Simulation summary

HfTi3N5 (C2/m), double counting: following, bands: r2scan, kelvin: 600, wavelength: 5000 by r2SCAN+DMFT at 600 K with no U on the anions, paramagnetic, from the conductivity under 0.5 eV => plasma energy ħω_p from σ1(ω) below 0.5 eV in dynamical mean-field theory 2.77 eV
Fe3 S1 (P4/nmm), double counting: fixed, bands: r2scan, kelvin: 600, wavelength: 5000 by r2SCAN+DMFT at 600 K with no U on the anions and a fixed double counting, paramagnetic, from the conductivity under 0.5 eV => plasma energy ħω_p from σ1(ω) below 0.5 eV in dynamical mean-field theory 3.88 eV
O4 Ti1 V1 (Cmmm), double counting: following, bands: r2scan, kelvin: 600, wavelength: 5000 by r2SCAN+DMFT at 600 K with no U on the anions, paramagnetic, from the conductivity under 0.5 eV => plasma energy ħω_p from σ1(ω) below 0.5 eV in dynamical mean-field theory 2.24 eV
Co1 Fe1 P2 (Pmn21), double counting: fixed, bands: r2scan, kelvin: 600, wavelength: 5000 by r2SCAN+DMFT at 600 K with no U on the anions and a fixed double counting, paramagnetic, from the conductivity under 0.5 eV => plasma energy ħω_p from σ1(ω) below 0.5 eV in dynamical mean-field theory 2.90 eV
Mg1 N3 V2 (P63/mmc), double counting: following, bands: r2scan, kelvin: 600, wavelength: 5000 by r2SCAN+DMFT at 600 K with no U on the anions, paramagnetic, from the conductivity under 0.5 eV => plasma energy ħω_p from σ1(ω) below 0.5 eV in dynamical mean-field theory 3.14 eV
Mn4Fe8GeSi3 (R-3m) by r2SCAN+DMFT at 600 K with a fixed double counting, paramagnetic, from the conductivity under 0.5 eV => plasma energy ħω_p from σ1(ω) below 0.5 eV in dynamical mean-field theory 2.76 eV
CuMn2Te3 (Imm2), j: 1.3, double counting: fixed, bands: r2scan, kelvin: 600, wavelength: 5000 by r2SCAN+DMFT at 600 K with J = 1.3 eV, no U on the anions and a fixed double counting, paramagnetic, from the conductivity under 0.5 eV => plasma energy ħω_p from σ1(ω) below 0.5 eV in dynamical mean-field theory 2.50 eV
Dy3Fe2B10 (P2/m), double counting: fixed, bands: r2scan, kelvin: 600, wavelength: 5000 by r2SCAN+DMFT at 600 K with a fixed double counting, paramagnetic, from the conductivity under 0.5 eV => plasma energy ħω_p from σ1(ω) below 0.5 eV in dynamical mean-field theory 3.36 eV
Al1 Ni1 Si1 (F-43m), double counting: fixed, kelvin: 600, wavelength: 800 by r2SCAN+DMFT at 600 K with a fixed double counting, paramagnetic, from the conductivity under 0.5 eV => plasma energy ħω_p from σ1(ω) below 0.5 eV in dynamical mean-field theory 7.33 eV
N3 Sc1 Ti2 (Immm), double counting: following, bands: r2scan, kelvin: 600, wavelength: 633 by r2SCAN+DMFT at 600 K with no U on the anions, paramagnetic, from the conductivity under 0.5 eV => plasma energy ħω_p from σ1(ω) below 0.5 eV in dynamical mean-field theory 6.06 eV
O6 Pb1 Ru2 (P-31m), double counting: following, bands: r2scan, kelvin: 600, wavelength: 633 by r2SCAN+DMFT at 600 K with no U on the anions, paramagnetic, from the conductivity under 0.5 eV (remark: as a metal, which may be false) => plasma energy ħω_p from σ1(ω) below 0.5 eV in dynamical mean-field theory 2.86 eV
La1 N8 Sr3 Ti4 (P4mm), double counting: following, bands: r2scan, kelvin: 600, wavelength: 5000 by r2SCAN+DMFT at 600 K with no U on the anions, paramagnetic, from the conductivity under 0.5 eV => plasma energy ħω_p from σ1(ω) below 0.5 eV in dynamical mean-field theory 2.67 eV
Al1 Fe5 S8 (F-43m), double counting: fixed, bands: r2scan, kelvin: 600, wavelength: 5000 by r2SCAN+DMFT at 600 K with no U on the anions and a fixed double counting, paramagnetic, from the conductivity under 0.5 eV => plasma energy ħω_p from σ1(ω) below 0.5 eV in dynamical mean-field theory 2.57 eV
As1 Fe3 Ga1 Te3 (P-3m1), double counting: fixed, bands: r2scan, kelvin: 600, wavelength: 5000 by r2SCAN+DMFT at 600 K with no U on the anions and a fixed double counting, paramagnetic, from the conductivity under 0.5 eV => plasma energy ħω_p from σ1(ω) below 0.5 eV in dynamical mean-field theory 2.46 eV
La2 Mn3 Sn3 Sr1 (P4/nmm), double counting: fixed, bands: r2scan, kelvin: 600, wavelength: 5000 by r2SCAN+DMFT at 600 K with a fixed double counting, paramagnetic, from the conductivity under 0.5 eV => plasma energy ħω_p from σ1(ω) below 0.5 eV in dynamical mean-field theory 2.28 eV